First-principles data

r²SCAN run on C₂HfZr₂ [Fddd] finished: enthalpy of formation = -0.90 eV per atom
r²SCAN run on AlVO4 [P-1] finished: phononic thermal conductivity κph parallel to the crystallographic a axis at 600 K from the BTE at the r2SCAN level = 4.41 W m⁻¹ K⁻¹, phonon thermal conductivity along b at 600 K from r²SCAN Boltzmann transport calculations = 4.15 W m⁻¹ K⁻¹, c-axis lattice thermal conductivity at 600 K from the Boltzmann transport equation with r2SCAN = 3.71 W m⁻¹ K⁻¹, r2SCAN BTE mean free path Λ50 at 50% thermal conductivity accumulation at 600 K = 28.0 nm, direction-averaged phonon thermal conductivity of the isotopically pure crystal at 600 K from the Boltzmann transport equation with r2SCAN = 4.14 W m⁻¹ K⁻¹, relative weight of four-phonon processes in the scattering of heat-conducting phonons at 600 K (r2SCAN Boltzmann transport) = 12.7 %
r2SCAN+rVV10 run on Br₂I₂Nb [Immm], (103) face finished: surface energy σ = 0.27 J/m2
r2SCAN, with independent particles run on CdPb₃Tm₂ [Cmmm] finished: k_film(248 nm) = 2.51, real part of the film's complex refractive index at 248 nm = 1.47
r²SCAN run on Mg₂Zn₁₇ [R3̄m] finished: principal plasma energy ratio ħω_p,mid/ħω_p,max = 1, solar absorptance of a flat surface = 20 %, visible light transmission (VLT) at 200 nm film thickness = 0.00 %, plasmonic quality factor −ε1/ε2 at 555 nm = 1.05, reflectance (555 nm) = 79 %, reflectivity difference ΔR between polarisations at λ = 555 nm = 1 points
r²SCAN run on CaCdSn [P6̄2m] finished: volume per atom = 26.5 Å³/atom
r2SCANh run on O₈Rb₂W [R3̄c] (remark: without LO-TO splitting) finished: ω_max(Γ) = 957 1/cm
r²SCAN run on TaRhP [Pnma] finished: avg. imaginary dielectric constant from band-to-band transitions (800–2500 nm) = 24.6, volume-normalized absorption cross-section of a small spherical particle in water, averaged over λ = 700–1350 nm = 4.4 μm² per μm³, volume-normalized absorption cross-section of a small spherical particle in water, averaged over λ = 400–700 nm = 10.6 μm² per μm³
r²SCAN run on ZrTaN [P4/nmm] finished: ω_log (r2SCAN) = 22.9 meV, r2SCAN London penetration depth λL in the clean limit = 46 nm, ξ0 (clean limit, r2SCAN) = 279 nm, Fermi-surface variation of the superconducting energy gap Δ calculated with r2SCAN = 176 %, twice the first moment of the Eliashberg function α²F(ω) in r2SCAN = 564 meV²
HSEsol, of the electrons alone, at long wavelengths run on CuPt-ordered GaAlAs2 [R3m] finished: birefringence Δn = 0.013, RI = 3.074
r²SCAN run on AuTiW [P4/nmm] finished: D_calc = 14.57 g/cm^3, E_compound − E_competing phases = 20 meV per atom, cohesive energy per atom = 5.66 eV per atom, total DOS at the Fermi energy = 0.45 per eV per atom
r²SCAN run on NbNi4 [I4/m] finished: width of the photon-energy range with indefinite permittivity = 0.00 eV, chroma C* = 5, lightness index L* = 81, CIELAB red–green component = 3, CIE 1976 colour parameter b* = -4, lowest plasma energy ħω_p over all polarisations = 2.95 eV
r²SCAN run on AuTl₈ [I4/mmm], (301) face finished: surface energy σ = 0.30 J/m2
PBEsol run on SiTc₂V [Fm3̄m] finished: electrical resistivity of a square nanowire 8 nm wide at 300 K = 22.8 μΩ-cm
r2SCAN with the coupling to phonons run on C₃TaZr₂ [I4/mmm] finished: electronic specific heat coefficient γ calculated with r2SCAN = 4.59 mJ/(mol K²)
GLLB-SC run on LiO₂Ta [P6₃/mmc] finished: theoretical minimum direct gap minus fundamental gap from GLLB-SC = 0.00 eV
the Boltzmann equation for a metal (on r2SCAN's electron-phonon coupling, with PBEsol's spin-orbit correction) run on Ge₂Te₃ [P3̄m1] finished: electron λ_mfp (300 K, r2SCAN, any SOC correction applied) = 3.9 nm, phonon-limited electrical resistivity at 300 K (r2SCAN, including any spin-orbit correction) = 50.63 μΩ-cm, 300 K resistivity of 8-nm-wide square nanowires from r2SCAN, corrected for spin-orbit interaction where applicable = 59.7 μΩ-cm, r2SCAN Drude scattering time τ of electrons at 300 K, including any SOC correction = 5.3 fs, ratio of the resistivity along the least conductive direction to that along the most conductive = 1.66, phonon contribution to the resistivity at T = 300 K along the best-conducting axis = 43.91 μΩ-cm
r2SCAN+U run on F₆NiPd [R3̄] finished: D_calc = 4.94 g/cm^3, E_compound − E_competing phases = -74 meV per atom
r2SCAN+rVV10, for the best-conducting or the mean polarisation run on In3Te2Se2 [C2/m], wavelength: 633, thickness: 10 finished: photon energy at which the interband ε2 reaches 1 for the best-conducting or the mean polarization = 0.39 eV
HSE06 run on Nb₂O₉Sr₄ [P2₁/c] (remark: without LO-TO splitting) finished: ω_max(Γ) = 815 1/cm
r2SCAN+rVV10 run on RbAuS [Cmcm], (011) surface finished: surface energy σ = 0.39 J/m2
r2SCAN+rVV10 run on titanium diselenide [Fd3̄m] finished: magnetic moment = 0.00 Bohr magnetons per atom
r²SCAN run on C₂GaNb₅ [Immm] finished: attenuation length at a wavelength of 30.4 nm from time-dependent DFT = 5.6 nm, attenuation length at a wavelength of 58.4 nm from time-dependent DFT = 10.8 nm, TDDFT reflectance at 30.4 nm = 5.31 %, TDDFT reflectance at 58.4 nm = 18.2 %
r2SCAN, with independent particles run on Sr3CaIr2O9 [P-3m1] finished: k_film(193 nm) = 0.65, real part of the film's complex refractive index at 193 nm = 2.34
PBEsol, with the gap widened to HSE06's run on BaBi₂O₆ [P3̄1m] finished: optical dielectric constant ε∞ with the gap opened to match HSE06 = 3.8, total (electronic + ionic) dielectric constant with the gap shifted to that of HSE06 = 12.1
r2SCAN, from the optical spectrum run on CN₄Ti₅ [R3̄m] finished: plasma frequency ωp of the free electrons = 6.60 eV
r2SCAN's bands fitted to HSE06's (with spin-orbit coupling) run on Ta2Se9 [P-1] finished: E_CBM − E_VBM of the bands used (HSE06+SOC) = 1.20 eV
Boltzmann equation in r2SCAN, with La's mass set to 45 run on huntite-type lanthanum scandium borate, temperature: 300, mass of: La, mass: 45.0 finished: orientation-averaged phonon thermal conductivity at 300 K from the Boltzmann transport equation using r²SCAN and a modified mass for one element = 3.57 W m⁻¹ K⁻¹, maximum directional κL at 300 K from the r2SCAN phonon Boltzmann transport equation with one element's mass modified = 3.61 W m⁻¹ K⁻¹, lowest directional κL at 300 K (r2SCAN, phonon BTE, mass of one element altered) = 3.50 W m⁻¹ K⁻¹, κ_lat anisotropy ratio (max/min) at 300 K from the r2SCAN phonon BTE with mass substitution on a single element = 1.03, orientationally averaged lattice thermal conductivity κl at 300 K with monoisotopic elements and mass substitution on one species (Peierls–Boltzmann equation, r2SCAN) = 3.61 W m⁻¹ K⁻¹, mean fractional linewidth ⟨Γ/ω⟩ at T = 300 K from the phonon BTE (r2SCAN, one element assigned a different mass) = 2.39 %
r²SCAN run on Cd₃SSe₂ [Cc] finished: D_calc = 5.28 g/cm^3, E_compound − E_competing phases = 4 meV per atom, cohesive energy per atom = 2.65 eV per atom
r2SCAN+U, with HSE06's ε∞ run on Fe₄MnO₈Zn [F4̄3m] finished: wavenumber of the highest vibrational mode at the Brillouin zone center with TO–LO splitting = 648 1/cm
r²SCAN run on orthorhombic perovskite calcium ruthenium trioxide finished: bulk modulus B0 = 194 GPa
HSE06 run on O₇Pt₂Sc₂ [Fd3̄m] finished: theoretical direct band gap = 4.06 eV